First-principles data

r2SCAN gives TlBe2BO3F2 [R32, No. 155] a crystallographic density Dx of 4.74 g/cm³, an energy above the convex hull of competing phases of -26 meV per atom and a cohesive energy (E_coh) of 5.69 eV per atom. r2SCAN+rVV10 gives La2BNI2 [Cm, No. 8] a crystallographic density Dx of 5.33 g/cm³, a cohesive energy (E_coh) of 5.13 eV per atom and a DOS at the Fermi level of 0.34 per eV per atom.